When the (2 1 0) surface plane of nickel disilicide (Fm-3m) (outer planes as cut: Ni/Si2/Ni/Si2 at depths of 0.0/0.6/1.2/1.8 Å) is calculated with rev-vdW-DF2 (remark: not checked against measurements; in this method the crystal is unstable against its neighbouring phases), the surface energy (at mid-range chemical potentials) is 1.6 J m-2, the surface energy (Si-poor limit) is 1.6 J m-2 and the surface energy (Si-rich limit) is 1.6 J m-2.
We ran DD-RSH-CAM on a Cu dopant on a B site in zinc-blende boron nitride (remark: this method missed its lab check on levels) and found that its zero-phonon transition energy for electron capture by the q = 0 defect is 4.58 eV, its Franck–Condon shift for electron capture at charge 0 is 0.52 eV, its average phonon energy for electron capture in charge state 0 is 126 meV, its lower bound to the Huang-Rhys S factor for electron capture at a centre in charge state 0 is 4.1, its classical ΔEb for nonradiative electron capture at charge 0 is 7.98 eV and its peak emission energy Eem for electron capture at charge 0 (if radiative) is 4.06 eV.
When the gas-phase dissociation Al(NMe3)⁺ → Al + NMe3⁺ is calculated with ωB97M-V//ωB97X-D3(BJ) (remark: not checked against measurements), the dissociation energy D_0 is 3.90 eV.
When the (H_i + V_Si) complex in quartz (silicon dioxide) (P3221) (charge +1, spin 1, about C1 symmetry, nucleus: Si with 4 O at 1.61 to 1.62 Å, 3.29 Å from the atom with the most spin) is calculated with DFT-HSE06 (remark: the isotropic part lacks core polarization), the isotropic ²⁹Si hyperfine parameter A_iso is 0.04 MHz and the A_dip(²⁹Si) (A∥ = A_iso + 2A_dip) is -0.31 MHz.